missing oxygen atom in a low-density amorphous InGaZnO4 network of 5.24 g/cm³ (168-atom sample no. 3) was studied in r2SCAN + transition-state theory (remark: a learned potential made the glass; not checked against measurements; corrected for the glass's own relaxation), where its common logarithm of the defect's effective diffusion coefficient in cm² s⁻¹, 100 °C, EF = EC, trapping at charge 0 included equals -19.5, its common logarithm of the defect's effective diffusion coefficient in cm² s⁻¹, 200 °C, EF = EC, trapping at charge 0 included equals -15.4, its common logarithm of the defect's effective diffusion coefficient in cm² s⁻¹, 300 °C, EF = EC, trapping at charge 0 included equals -12.8 and its common logarithm of the defect's effective diffusion coefficient in cm² s⁻¹, 400 °C, EF = EC, trapping at charge 0 included equals -10.9.
H_i in a-Ga-Zn-O (Ga:Zn = 5:1) (174-atom sample no. 2) was studied in r2SCAN + transition-state theory (remark: a learned potential made the glass; the activation energy is too high, to judge by measurements), where its common logarithm of the defect's diffusion coefficient in cm² s⁻¹, charge state +1, 100 °C equals -12.2, its common logarithm of the defect's diffusion coefficient in cm² s⁻¹, charge state +1, 200 °C equals -10.2, its common logarithm of the defect's diffusion coefficient in cm² s⁻¹, charge state +1, 300 °C equals -9.0 and its common logarithm of the defect's diffusion coefficient in cm² s⁻¹, charge state +1, 400 °C equals -8.2.
interstitial hydrogen in amorphous indium gallium zinc oxide (In:Ga:Zn = 10:1:1) (177-atom sample no. 7) was studied in r2SCAN + transition-state theory (remark: a learned potential made the glass; the activation energy is too high, to judge by measurements), where its common logarithm of the defect's diffusion coefficient in cm² s⁻¹, charge state +1, 100 °C equals -16.7 and its common logarithm of the defect's diffusion coefficient in cm² s⁻¹, charge state +1, 200 °C equals -13.5.
Within HISS + transition-state theory with r2SCAN prefactors, interstitial hydrogen in amorphous SnO2 (156-atom sample no. 3) (remark: a learned potential made the glass; the activation energy is too high, to judge by measurements on In-Ga-Zn oxides) is found to have a common logarithm of the defect's diffusion coefficient in cm² s⁻¹, charge state +1, 100 °C of -18.6, a common logarithm of the defect's diffusion coefficient in cm² s⁻¹, charge state +1, 200 °C of -15.2, a common logarithm of the defect's diffusion coefficient in cm² s⁻¹, charge state +1, 300 °C of -13.0 and a common logarithm of the defect's diffusion coefficient in cm² s⁻¹, charge state +1, 400 °C of -11.5.
interstitial hydrogen in amorphous indium gallium zinc oxide (In:Ga:Zn = 2:3:1) (174-atom sample no. 5) was studied in r2SCAN + transition-state theory (remark: a learned potential made the glass; the activation energy is too high, to judge by measurements), where its common logarithm of the defect's diffusion coefficient in cm² s⁻¹, charge state +1, 100 °C equals -21.7 and its common logarithm of the defect's diffusion coefficient in cm² s⁻¹, charge state +1, 200 °C equals -17.4.
interstitial hydrogen in amorphous indium gallium zinc oxide (In:Ga:Zn = 1:1:2) (162-atom sample no. 8) was studied in HSE06 + transition-state theory with r2SCAN prefactors (remark: a learned potential made the glass; the activation energy is too high, to judge by measurements), where its common logarithm of the defect's diffusion coefficient in cm² s⁻¹, charge state +1, 100 °C equals -15.5, its common logarithm of the defect's diffusion coefficient in cm² s⁻¹, charge state +1, 200 °C equals -12.6, its common logarithm of the defect's diffusion coefficient in cm² s⁻¹, charge state +1, 300 °C equals -10.8 and its common logarithm of the defect's diffusion coefficient in cm² s⁻¹, charge state +1, 400 °C equals -9.5.
interstitial hydrogen in amorphous Ga2O3 (180-atom sample no. 8) was studied in HSE06 (relaxed in HSE06) + transition-state theory with r2SCAN prefactors (remark: a learned potential made the glass; the activation energy is too high, to judge by measurements), where its common logarithm of the defect's diffusion coefficient in cm² s⁻¹, charge state +1, 100 °C equals -17.8, its common logarithm of the defect's diffusion coefficient in cm² s⁻¹, charge state +1, 200 °C equals -14.3, its common logarithm of the defect's diffusion coefficient in cm² s⁻¹, charge state +1, 300 °C equals -12.1 and its common logarithm of the defect's diffusion coefficient in cm² s⁻¹, charge state +1, 400 °C equals -10.7.
Within HISS + transition-state theory with r2SCAN prefactors, an H interstitial in amorphous In-Ga-Sn-Zn-O with atomic ratio In:Ga:Sn:Zn = 2:1:1:2 (145-atom sample no. 6) (remark: a learned potential made the glass; the activation energy is too high, to judge by measurements on In-Ga-Zn oxides) is found to have a common logarithm of the defect's diffusion coefficient in cm² s⁻¹, charge state +1, 100 °C of -23.2, a common logarithm of the defect's diffusion coefficient in cm² s⁻¹, charge state +1, 200 °C of -18.4, a common logarithm of the defect's diffusion coefficient in cm² s⁻¹, charge state +1, 300 °C of -15.2 and a common logarithm of the defect's diffusion coefficient in cm² s⁻¹, charge state +1, 400 °C of -13.0.